{"compound": "Na2Sn2S3", "space_group": "Cm", "method": "r²SCAN+rVV10", "density [g/cm³]": 3.56, "energy above competing phases [meV/atom]": 10, "cohesive energy [eV/atom]": 3.53}
{"compound": "CdZn3B6O13 (10-10) surface", "space_group": "R3m", "method": "r2SCAN meta-GGA", "surface energy [J/m²]": 1.18}
{"compound": "FeTi2TaO8", "space_group": "Cmmm", "method": "r²SCAN+U", "shear modulus [GPa]": 113, "Young's modulus [GPa]": 291}
{"compound": "FeSn2SbO8", "space_group": "Cmmm", "system": "temperature: 300", "method": "Boltzmann equation in PET-OMat, on a structure that the potential relaxed and DFT didn't", "mean lattice thermal conductivity at 300 K by the Boltzmann equation in a learned potential [W/(m K)]": 23.01, "lattice thermal conductivity in its best direction at 300 K by the Boltzmann equation in a learned potential [W/(m K)]": 29.00, "lattice thermal conductivity in its worst direction at 300 K by the Boltzmann equation in a learned potential [W/(m K)]": 19.69, "ratio of the best direction's lattice thermal conductivity to the worst's at 300 K by the Boltzmann equation in a learned potential": 1.47, "mean lattice thermal conductivity with one isotope of each element at 300 K by the Boltzmann equation in a learned potential [W/(m K)]": 23.61, "mean width of the phonons, as a share of their frequency, at 300 K by the Boltzmann equation in a learned potential [%]": 1.01}